Simulation summary

According to r2SCAN+rVV10, 4L-WSe₂ in the AbA/BaB/AbA/BaB stacking configuration (registry given bottom first, anions in caps) has a vdW gap d_vdW between layers 1 and 2 from the bottom (atomic plane to atomic plane) of 3.259 Å, a vdW gap d_vdW between layers 2 and 3 from the bottom (atomic plane to atomic plane) of 3.255 Å and a vdW gap d_vdW between layers 3 and 4 from the bottom (atomic plane to atomic plane) of 3.259 Å.